BaZnAsH in P4/nmm / DFT (PBEsol) / bulk modulus 47 GPa
VMo in P4/nmm, 2 + 2 superlattice / PET-OMAD-S (machine-learned potential) / bulk modulus 213 GPa
Ba<sub>3</sub>SrGa<sub>4</sub>Si<sub>4</sub> in P-6m2 / DFT (PBEsol) / bulk modulus 55 GPa
Ag<sub>3</sub>ScIn<sub>2</sub>Te<sub>6</sub> in C2 / DFT (PBEsol) / bulk modulus 45 GPa
LiAgAl2Se4 in I-4 / HSEsol / bulk modulus 51 GPa
MnInAl<sub>2</sub> in I4/mmm / HSE06 hybrid DFT / bulk modulus 64 GPa
Ga5As4Sb in I-4 / PET-OMat-S (machine-learned potential) / bulk modulus 55 GPa
Ti3MnAu8 in Immm / MACE-MPA-0 (machine-learned potential) / bulk modulus 165 GPa
SrAl2O4 in P21/m / DFT (PBEsol) / bulk modulus 152 GPa
KAsS<sub>2</sub> in P-3m1 / DFT-LDA / bulk modulus 54 GPa
BaRuRhP2 in I-4m2 / DFT (PBEsol) / bulk modulus 101 GPa
CaPtAl<sub>3</sub> in I4mm / HSE06 hybrid DFT / bulk modulus 84 GPa
SrCaW<sub>2</sub>O<sub>8</sub> in I-4 / DFT (PBEsol) / bulk modulus 76 GPa
nickel(II) niobate in C2/m / DFT (PBEsol) / bulk modulus 118 GPa
TiSnTaSe6 in P3m1 / rVV10 / bulk modulus 39 GPa
Hf2GaC in R-3m / DFT (PBEsol) / bulk modulus 147 GPa